C5H8N4O6 in P-1 by r2SCAN+rVV10 → C 2p electron count per atom (filled states) 2.2, centroid of the occupied C 2p PDOS (E_VBM = 0) -5.57 eV, H 1s electron count per atom (filled states) 0.5, centroid of the occupied H 1s PDOS (E_VBM = 0) -7.01 eV, O 2p electron count per atom (filled states) 4.6, centroid of the occupied O 2p PDOS (E_VBM = 0) -3.39 eV
BiGa4Sn in F-43m by DFT (r2SCAN) → Ga 4s electron count per atom (filled states) 1.3, centroid of the occupied Ga 4s PDOS (E_F = 0) -5.20 eV, Ga 4p electron count per atom (filled states) 1.8, centroid of the occupied Ga 4p PDOS (E_F = 0) -4.45 eV, Sn 5s electron count per atom (filled states) 1.7, centroid of the occupied Sn 5s PDOS (E_F = 0) -6.15 eV
CsO8Sn4 in I4/m by DFT (r2SCAN) → O 2p electron count per atom (filled states) 5.0, centroid of the occupied O 2p PDOS (E_F = 0) -6.13 eV
Cd2Cl7CsRb2 in I4/mmm by r2SCAN+rVV10 → Cl 3p electron count per atom (filled states) 5.7, centroid of the occupied Cl 3p PDOS (E_VBM = 0) -1.14 eV
Cs2Cu2P6O18·8H2O in P-1 by r2SCAN+U → Cs 5p electron count per atom (filled states) 6.0, centroid of the occupied Cs 5p PDOS (E_VBM = 0) -5.74 eV, Cu 3d electron count per atom (filled states) 9.2, centroid of the occupied Cu 3d PDOS (E_VBM = 0) -2.85 eV, H 1s electron count per atom (filled states) 0.4, centroid of the occupied H 1s PDOS (E_VBM = 0) -6.86 eV
In6TiZr5 in Immm by DFT (r2SCAN) → Zr 4d electron count per atom (filled states) 3.1, centroid of the occupied Zr 4d PDOS (E_F = 0) -1.60 eV, Ti 3d electron count per atom (filled states) 2.8, centroid of the occupied Ti 3d PDOS (E_F = 0) -1.31 eV, In 5s electron count per atom (filled states) 1.1, centroid of the occupied In 5s PDOS (E_F = 0) -6.18 eV
Mg7Au in Fm-3m by DFT (r2SCAN) → Au 5d electron count per atom (filled states) 9.8, centroid of the occupied Au 5d PDOS (E_F = 0) -4.80 eV
Hg3TeS2 in Cc by r2SCAN+rVV10 → Hg 5d electron count per atom (filled states) 10, centroid of the occupied Hg 5d PDOS (E_F = 0) -6.78 eV, Te 5s electron count per atom (filled states) 1.9, centroid of the occupied Te 5s PDOS (E_F = 0) -11.14 eV, Te 5p electron count per atom (filled states) 4.8, centroid of the occupied Te 5p PDOS (E_F = 0) -2.23 eV
Ga4PdPtSr2 in Amm2 by DFT (r2SCAN) → Pd 4d electron count per atom (filled states) 9.3, centroid of the occupied Pd 4d PDOS (E_F = 0) -3.59 eV, Pt 5d electron count per atom (filled states) 9.0, centroid of the occupied Pt 5d PDOS (E_F = 0) -3.68 eV, Ga 4s electron count per atom (filled states) 1.3, centroid of the occupied Ga 4s PDOS (E_F = 0) -6.25 eV
Al4Pd2Zn in P4/mmm by DFT (r2SCAN) → Pd 4d electron count per atom (filled states) 9.3, centroid of the occupied Pd 4d PDOS (E_F = 0) -4.48 eV, Zn 3d electron count per atom (filled states) 9.9, centroid of the occupied Zn 3d PDOS (E_F = 0) -8.39 eV, Al 3p electron count per atom (filled states) 2.3, centroid of the occupied Al 3p PDOS (E_F = 0) -3.99 eV
F5FrTl4 in C2/m by DFT (r2SCAN) → Tl 6s electron count per atom (filled states) 1.8, centroid of the occupied Tl 6s PDOS (E_VBM = 0) -2.76 eV, Tl 6p electron count per atom (filled states) 0.5, centroid of the occupied Tl 6p PDOS (E_VBM = 0) -3.04 eV, F 2p electron count per atom (filled states) 5.7, centroid of the occupied F 2p PDOS (E_VBM = 0) -2.38 eV
Au2Ba2P in C2/m by r2SCAN+rVV10 → Ba 5p electron count per atom (filled states) 6.0, centroid of the occupied Ba 5p PDOS (E_F = 0) -13.89 eV, Au 5d electron count per atom (filled states) 9.8, centroid of the occupied Au 5d PDOS (E_F = 0) -4.63 eV, P 3p electron count per atom (filled states) 4.5, centroid of the occupied P 3p PDOS (E_F = 0) -2.52 eV